Computed values

| formula | symmetry | method | result |
|---|---|---|---|
| Ba2Zn3Si | Fmmm | r²SCAN | Re ε_r at 633 nm wavelength -4.9; imaginary part of the dielectric function at 633 nm 12 |
| Cr1 Ni4 Pt7 | P1̄ | r²SCAN | local magnetic moment on Cr -3.07 μ_B |
| titanite-type MnSi₂O₅ | - | HSE | calculated bandgap 5.35 eV |
| B1 Ba1 Ga1 Ir2 | I4mm | r²SCAN | 4p-projected electron count per Ga site in the occupied bands 2.3; centre of gravity of the occupied Ga 4p states with respect to the Fermi energy -2.83 eV; 2p-projected electron count per B site in the occupied bands 2.5; centre of gravity of the occupied B 2p states with respect to the Fermi energy -3.97 eV |